First-principles data

PbZn3TeSSe2 in Cm, no. 8; DFT (PBEsol); formation energy: -0.48 eV per atom
ordered InP0.2As0.2Sb0.6 in R3m, no. 160; vdW-DF-cx (remark: doubtful: it includes the strain energy of another functional's geometry); formation energy: -0.07 eV per atom
Au6LiAg in Cmmm, no. 65; r²SCAN+D3(BJ)-ATM; formation energy: -0.21 eV per atom
SrGa2Bi in P4/mmm; DFT (r2SCAN); formation energy: -0.31 eV per atom
RbCoF6 in R-3m; SCAN+rVV10; formation energy: -2.08 eV per atom
KAlS2 in I-4m2, no. 119; DFT (PBEsol); formation energy: -1.24 eV per atom
NiCu3In2 in P-3m1; DFT-LDA; formation energy: 0.02 eV per atom
PdIn2 in I4/mcm, no. 140; DFT-LDA (remark: doubtful: it includes the strain energy of another functional's geometry); formation energy: -0.43 eV per atom